Calculated properties

Compound, Space group, Theory, Formation energy [eV per atom], experiment
CaLa2Co4Ga2, C2/m, DFT-r2SCAN, -0.2, -
Sn2Nb3Ti2, No. 12, DFT-r2SCAN, -0.2, -
Ni3Sb2Se2, No. 12, DFT-r2SCAN, -0.3, -
barium diazenide (BaN2), No. 139, DFT-r2SCAN, -0.7, BaN2 (C2/c): formation enthalpy = -41 kcal/mol (298 K)